Calculated properties

## MgCdSi2P4 (I-4, tetragonal), +2.4% biaxial strain parallel to (001)
PET-MAD-S 1.6 (machine-learned potential) results
total energy per atom referenced to zero strain: 6.768 meV per atom
mean in-plane stress σ_∥ (positive = tensile): 2.062 GPa

## SnGe3Si6 (I-4m2), -3% uniaxial strain along [110]
optB88-vdW results
total energy per atom referenced to zero strain: 6.209 meV per atom
tension-positive uniaxial stress: -2.801 GPa

## fluorite-type cobalt disilicide (Fm-3m, cubic), +2.25% [110]/[001] shear strain
PET-OMat-S (machine-learned potential) results
total energy per atom referenced to zero strain: 1.889 meV per atom
shear stress τ: 2.035 GPa

## Hf2N2S (Immm, orthorhombic), uniaxial [010] strain of -3.6%, laterally clamped
DFT-LDA results
total energy per atom referenced to zero strain: 21.48 meV per atom
tension-positive uniaxial stress: -12.11 GPa

## delafossite LaCuO2 (R-3m), +2% uniaxial strain along [11-20]
DFT-LDA results
total energy per atom referenced to zero strain: 2.668 meV per atom
tension-positive uniaxial stress: 2.485 GPa

## Ti6N (P-31m, trigonal), +1% biaxial strain parallel to (0001)
GFN1-xTB (tight binding) results
total energy per atom referenced to zero strain: 2.823 meV per atom
mean in-plane stress σ_∥ (positive = tensile): 2.701 GPa

## Zr3Ti3Te4 (Amm2), +2% uniaxial strain along [100], other dimensions held
HSE06+D3(BJ) results
total energy per atom referenced to zero strain: 6.202 meV per atom
tension-positive uniaxial stress: 4.607 GPa

## KClF6 (R-3, rhombohedral), uniaxial [11-20] strain of +2.25%, laterally clamped
SevenNet-l3i5 (machine-learned potential) results
remark: doubtful
total energy per atom referenced to zero strain: 0.644 meV per atom
tension-positive uniaxial stress: 0.580 GPa

## cadmium(II) telluride, uniaxial strain ∥ [110]: -0.8%
GGA-PBEsol results
total energy per atom referenced to zero strain: 0.341 meV per atom
tension-positive uniaxial stress: -0.320 GPa

## C2BiO3 (C2/m, monoclinic), ε_biax = -2.4% in the (100) plane, all other strains zero
MACE-MPA-0+D3(BJ) (machine-learned potential) results
total energy per atom referenced to zero strain: 8.845 meV per atom
mean in-plane stress σ_∥ (positive = tensile): -4.370 GPa

## In3Ga2P3As2 (Imm2, orthorhombic), -1% biaxial strain parallel to (001)
r²SCAN results
total energy per atom referenced to zero strain: 1.617 meV per atom
mean in-plane stress σ_∥ (positive = tensile): -1.070 GPa

## gahnite (zinc aluminate), -3% biaxial strain parallel to (110)
PET-MAD-S 1.6 (machine-learned potential) results
total energy per atom referenced to zero strain: 22.08 meV per atom
mean in-plane stress σ_∥ (positive = tensile): -12.84 GPa

## MgScCu2 (Fm-3m, cubic), ε_biax = +2% in the (111) plane, all other strains zero
SevenNet-l3i5 (machine-learned potential) results
total energy per atom referenced to zero strain: 8.151 meV per atom
mean in-plane stress σ_∥ (positive = tensile): 3.860 GPa

## InBiO4 (Cmmm), +1.5% biaxial strain in the (001) plane
r²SCAN results
total energy per atom referenced to zero strain: 4.270 meV per atom
mean in-plane stress σ_∥ (positive = tensile): 3.356 GPa

## AlBP2 (Pmn21), +2.4% uniaxial strain along [001]
MACE-MPA-0 (machine-learned potential) results
total energy per atom referenced to zero strain: 3.474 meV per atom
tension-positive uniaxial stress: 2.925 GPa

## wurtzite indium monoarsenide (P6_3mc, hexagonal), uniaxial strain ∥ [11-20]: +2%
DFT-LDA results
total energy per atom referenced to zero strain: 2.377 meV per atom
tension-positive uniaxial stress: 1.435 GPa

## ZrTiS6 (Pm, monoclinic), +1.8% [010]/[001] shear strain
rVV10 results
total energy per atom referenced to zero strain: 0.380 meV per atom
shear stress τ: 0.333 GPa

## LiSr2AgO4 (P4/mmm), +3% uniaxial strain along [001]
AM05 results
total energy per atom referenced to zero strain: 6.029 meV per atom
tension-positive uniaxial stress: 4.546 GPa

## Al2B4N3P3 (C222, orthorhombic), uniaxial [100] strain of +3%, laterally clamped
r²SCAN results
total energy per atom referenced to zero strain: 11.80 meV per atom
tension-positive uniaxial stress: 12.45 GPa

## NaAlSe2 (C2/c, monoclinic), -1.6% biaxial strain parallel to (001)
DFT-LDA results
remark: doubtful: it relaxed to a cell whose proportions differ from the given one's by over 8%
total energy per atom referenced to zero strain: 1.651 meV per atom
mean in-plane stress σ_∥ (positive = tensile): -0.742 GPa

## Hf2ZrSnSe8 (P3m1, trigonal), +3.6% [11-20]/[0001] shear strain
optB88-vdW results
total energy per atom referenced to zero strain: 0.947 meV per atom
shear stress τ: 0.329 GPa

## Fr5CuO2Po (P4/mmm), +1.5% uniaxial strain along [110], other dimensions held
GGA-PBEsol results
total energy per atom referenced to zero strain: 0.720 meV per atom
tension-positive uniaxial stress: 0.397 GPa

## RbKBr2F2 (Cmcm), +1.5% biaxial strain in the (100) plane
PBEsol+D3(BJ) results
total energy per atom referenced to zero strain: 2.291 meV per atom
mean in-plane stress σ_∥ (positive = tensile): 1.002 GPa

## tetragonal zircon bismuth vanadium tetraoxide, uniaxial strain ∥ [001]: +1.5%
PET-OMAD-S (machine-learned potential) results
total energy per atom referenced to zero strain: 1.998 meV per atom
tension-positive uniaxial stress: 2.957 GPa

## Ca4MgTe5 (Immm, orthorhombic), +2% biaxial strain parallel to (001)
GGA-PBEsol results
total energy per atom referenced to zero strain: 6.011 meV per atom
mean in-plane stress σ_∥ (positive = tensile): 1.556 GPa

## BaMg3La2 (P4/mmm, tetragonal), uniaxial strain ∥ [110]: -4.5%
PET-OMAD-S (machine-learned potential) results
total energy per atom referenced to zero strain: 2.972 meV per atom
tension-positive uniaxial stress: -0.789 GPa

## BaAsF (Cmcm, orthorhombic), ε_biax = +2% in the (001) plane, all other strains zero
HSEsol+SOC results
total energy per atom referenced to zero strain: 6.489 meV per atom
mean in-plane stress σ_∥ (positive = tensile): 2.087 GPa

## wurtzite carborundum, uniaxial strain ∥ [11-20]: +0.5%
PBEsol+D3 results
total energy per atom referenced to zero strain: 0.282 meV per atom
tension-positive uniaxial stress: 2.362 GPa

## Na2AsPS4 (P1, triclinic), uniaxial strain ∥ [001]: +2%
GGA-PBEsol results
total energy per atom referenced to zero strain: 0.400 meV per atom
tension-positive uniaxial stress: 0.288 GPa

## SC16 gallium monoarsenide, uniaxial strain ∥ [001]: +1%
r2SCAN50 results
total energy per atom referenced to zero strain: 1.093 meV per atom
tension-positive uniaxial stress: 1.591 GPa

## K4GaBr5 (I4, tetragonal), +3% biaxial strain parallel to (001)
r²SCAN results
total energy per atom referenced to zero strain: 7.080 meV per atom
mean in-plane stress σ_∥ (positive = tensile): 0.986 GPa

## Mg2Hg2SSe3 (P3m1, trigonal), -2% biaxial strain parallel to (10-10)
GGA-PBEsol results
total energy per atom referenced to zero strain: 4.347 meV per atom
mean in-plane stress σ_∥ (positive = tensile): -1.289 GPa